intact Al–O bond close to the Al<sub>2</sub>O<sub>3</sub>/GaN(0001) interface, 1.1 Å into the amorphous Al2O3 from interface 2, the N face, (000-1), of GaN against Al2O3, total charge 0, reaction: among the atoms of Al-O + HF, a step that breaks Al-O and O-H and forms Al-O and O-H | HISS (remark: one path at one site in one model; a more direct path may be much lower; not checked against measurements) | energy of the transition state relative to the neutral site alone and HF in the gas 2.40 eV